Simulation summary

| Compound | Space group | System | Functional | Remark | Result | lab value |
|---|---|---|---|---|---|---|
| Sb₄Se₃Te₃ | Pm, No. 6 | P atom occupying a Te lattice site (site 1 of 3), 1/12 substitution | PET-OMat-S+D3(BJ) (machine-learned potential) | - | substitution energy 0.82 eV | - |
| IrO₂ | Pa3̄, No. 205 | In atom occupying an Ir lattice site, 1/8 substitution | r2SCAN | - | substitution energy -1.51 eV | - |
| GeSi₂N₄ | P2₁/m, No. 11 | - | PBE | - | average volume per atom 11.4 Å^3/atom | - |
| α-SnO | P4/nmm | - | PBEsol+D3(BJ) | doubtful: it includes the strain energy of another functional's geometry | ΔE_f -1.40 eV/atom | formation enthalpy -285.8 kJ/mol (romarchite) |
| Ti₄CN₃ | C2/m, No. 12 | - | SevenNet-0 (machine-learned potential) | - | lowest zone-center optical phonon frequency (negative if imaginary) 138.7 cm^-1 | - |
| CeRuPO (100) | P4/nmm, No. 129 | 8.0-Å-thick slab | PBE | - | net magnetic moment μ 0.13 μB per atom | - |
| rhombohedral BN | - | - | non-SCC DFTB+LJ (tight binding) | - | effective mass of electrons 0.81 m_e | - |
| monoclinic Co₃Se₄ (001) | - | 15.8-Å-thick slab | rSCAN | doubtful: it includes the strain energy of another functional's geometry | surface energy γ 1.23 J/m2 | - |